Relaxed structures from a DFT study of In on Hf's site in HfZrO4 (P21)

They can include metastable forms and reference structures, such as a clean host or a free molecule. Learned potentials proposed many of the starting structures, and made any amorphous part.

A periodic cell (Hf15InO64Zr16, charge +1), relaxed in r2SCAN with forces of up to 0.28 eV/Å left:
96
Lattice="-0.0046 0 10.5321 10.0993 0 5.2652 -0.0023 10.1551 5.266" pbc="T T T"
O 2.217 0.782 1.859
Zr 1.17 2.55 2.432
Zr 3.856 0.013 2.788
O 2.867 3.262 3.355
O 0.17 1.247 3.811
O 5.207 1.269 3.836
O 0.201 6.339 3.855
O 0.191 3.791 4.066
O 7.874 0.741 4.559
O 2.811 0.771 4.643
O 2.861 5.782 4.573
Hf 3.855 2.555 5.093
Hf 1.168 5.062 5.423
O 2.196 3.251 6.024
O 7.221 3.254 5.973
O 2.225 8.244 5.992
O 4.811 1.23 6.454
O 0.049 1.267 6.451
O 9.806 1.299 6.503
O 4.858 6.338 6.464
O 4.852 3.796 6.671
O 7.117 0.654 7.215
O 2.122 5.736 7.203
O 7.212 5.778 7.179
Zr 6.23 2.545 7.725
Zr 1.175 7.593 7.707
Zr 6.236 7.62 7.733
Zr 1.121 2.694 7.816
Zr 8.878 0.006 8.013
O 2.308 0.856 8.074
Zr 3.858 5.099 8.056
Zr 8.922 5.083 8.058
O 7.948 3.219 8.608
O 7.933 8.343 8.596
O 2.867 3.355 8.682
O 2.824 8.392 8.66
O 0.042 1.376 9.065
O 0.166 6.359 9.136
O 5.223 6.358 9.123
O 5.218 1.272 9.152
O 5.255 3.828 9.315
O 0.172 3.864 9.336
O 0.156 8.867 9.279
O 5.224 8.886 9.322
O 2.686 0.818 9.53
O 7.937 0.707 9.847
O 7.902 5.821 9.809
O 2.823 5.897 9.821
Hf 8.937 7.614 10.338
Hf 8.941 2.517 10.358
Hf 3.919 2.639 10.37
Hf 3.874 7.623 10.357
Hf 1.097 10.089 10.538
Hf 6.24 0.016 10.72
Hf 1.173 5.116 10.71
Hf 6.238 5.082 10.676
Hf 6.234 10.141 10.656
O 2.214 3.325 11.234
O 7.24 3.255 11.204
O 7.262 8.332 11.204
O 2.279 8.54 11.328
O 4.824 1.269 11.683
O 4.854 6.327 11.71
O 9.894 6.325 11.715
O 4.863 3.809 11.915
O 9.859 3.811 11.923
O 4.945 8.813 11.9
O 9.863 8.829 11.937
O 7.239 0.754 12.43
O 7.201 5.749 12.431
O 2.168 5.844 12.438
Zr 6.235 2.562 12.997
Zr 6.29 7.548 12.981
Zr 1.185 7.66 13.008
Zr 8.931 0.014 13.311
Zr 3.852 5.087 13.325
Zr 8.908 5.105 13.332
Zr 4.114 10.011 13.287
O 7.908 3.286 13.881
O 2.945 8.302 13.883
O 7.939 8.289 13.865
O 5.231 6.333 14.384
O 0.181 8.891 14.526
O 5.232 3.808 14.586
O 5.292 8.879 14.6
O 7.876 5.821 15.095
Hf 8.905 2.543 15.628
Hf 3.876 7.581 15.628
Hf 8.891 7.604 15.629
Hf 6.207 5.059 15.964
In 1.101 10.093 16
O 7.236 8.364 16.503
O 9.911 6.378 17.004
O 9.911 8.903 17.143
O 9.918 3.835 17.183
O 4.86 8.898 17.207
